Calculated properties

ωB97M-V//r2SCAN+rVV10 predicts that the reaction O-H* + ZrCp(NMe2)3 → O-Zr(C5H5)(NMe2)2* + HNMe2 (ZrCp(NMe2)3 = (cyclopentadienyl)tris(dimethylamido)zirconium) at a full inhibitor layer of aniline (bound by aniline + OH* → C6H6N* + H2O; 4.2 per nm²) on amorphous HfO₂ with 6.7×10¹⁴ OH/cm² (1.19 nm² supercell) (remark: not checked against measurements; a surface atom is drawn up, over an unknown barrier; from a constrained structure, not a true saddle; one patch of a glass that a learned potential made) has a transition-state energy relative to the separated reactants of 1.18 eV and a barrier height measured from the adsorbed state of 2.04 eV.